Calculations on anti-Ruddlesden–Popper As2Ba4O with HSE06 yield a calculated bandgap of 1.25 eV.

With r²SCAN+rVV10, we obtain for GeK2MgSe4 [I-42m] a calculated smallest direct gap of 2.35 eV.

Calculations on PbFCl-type BrCaH with r²SCAN+rVV10 yield a maximum zone-center phonon frequency without the nonanalytic correction of 1042 cm-1, a strongest Raman mode frequency of 101 cm-1, a Raman scattering efficiency of the strongest peak above 50 cm⁻¹ of 159.7 10⁻⁹ per cm and steradian, a total Raman scattering efficiency above 50 cm⁻¹ (excluding LO modes) of 221.4 10⁻⁹ per cm and steradian and an area of the strongest Raman peak normalized to the total area above 50 cm⁻¹ (LO phonons omitted) of 72 %.

With HSE06+D3, we obtain for BrFGa2 [I-4m2] a calculated bandgap of 2.36 eV.

With a learned potential, harmonic, on a structure that the potential relaxed and DFT didn't, we obtain for GdH3Ru [Pm-3m] (element: H) a wavenumber of the lowest-lying q = 0 optical phonon computed with an ML potential (negative for an unstable mode) of 118 cm-1, a highest zone-centre mode wavenumber from an ML force field neglecting LO/TO splitting of 1329 cm-1, a minimum phonon frequency over cell-doubling q-points with a machine-learned interatomic potential (negative values denote imaginary frequencies) of 56 cm-1, a largest imaginary phonon frequency from a machine-learning potential (given as negative, 0 if none) of 0 cm-1, a phonon ω_max (MLIP) of 1512 cm-1 and a first moment of the normalised phonon DOS from a machine-learned potential of 586 cm-1.

Calculations on ClGeN [Pca21] with rev-vdW-DF2 yield a magnetic moment per atom of 0.00 Bohr magnetons per atom.

With r²SCAN, of the electrons alone, at long wavelengths, we obtain for Ge3OsRu [Pbcn] a refr. index of 4.648 and an optical anisotropy Δn of 0.214.

Calculations on InSb2Te [R-3m] with PBEsol, harmonic yield a lowest zone-centre optic phonon wavenumber calculated with PBEsol (negative when imaginary) of 52 cm-1, a PBEsol wavenumber of the highest mode at q = 0 with no LO-TO correction of 123 cm-1, a lowest cell-doubling zone-boundary phonon frequency from PBEsol (imaginary frequencies given as negative) of 26 cm-1, a largest imaginary phonon frequency from PBEsol (shown as negative, 0 if none) of 0 cm-1, an ω_max (PBEsol phonons) of 132 cm-1 and a centroid of the PBEsol phonon density of states of 83 cm-1.

Calculations on NbO2(ClO2) [C2] with r²SCAN+rVV10 yield a V/N of 14.8 Å³/atom.

Calculations on O8SnTiZr2 [P2] with HSE06 yield a calculated smallest direct gap of 4.74 eV, a ρ_calc of 5.64 g cm⁻³ and a ΔE vs. competing phases of 56 meV per atom.

Calculations on BrTe4Tl3 [P4/mmm] with r²SCAN+rVV10 yield a V/N of 34.8 Å³/atom.

Calculations on Ga3LaRh [Cmcm] with PBEsol yield a resistivity of a square wire of width 8 nm at 300 K of 50.9 μΩ·cm.

Calculations on BaB2S4 [Cccm] (temperature: 300) with Boltzmann equation in PET-MAD, on a structure that the potential relaxed and DFT didn't yield a mean LTC at 300 K (phonon Boltzmann equation, machine-learned force field) of 7.20 W/m·K, a largest eigenvalue of the κ_l tensor at 300 K (MLIP + BTE) of 15.91 W/m·K, a Boltzmann-transport lattice thermal conductivity κ_l along the poorest-conducting direction at 300 K from a machine-learned force field of 2.78 W/m·K, a κ_L,max/κ_L,min at 300 K (MLIP, BTE) of 5.72, an isotopically pure mean κ_L at 300 K (MLIP, BTE) of 7.46 W/m·K and a MLIP-predicted mean relative line width of the phonon modes at 300 K from the Peierls-Boltzmann equation of 1.6 %.

With r²SCAN, of the electrons alone, at long wavelengths, we obtain for K2LaNb5O15 [P4/mbm] a refr. index of 2.327 and an optical anisotropy Δn of 0.057.

Calculations on B4IrTc [Pmma] with r²SCAN+rVV10 yield an E_f of -0.30 eV/atom.

Calculations on As2IrRb2 [Cmcm] (spin-paired calculation) with r²SCAN yield an E_f of -0.40 eV/atom.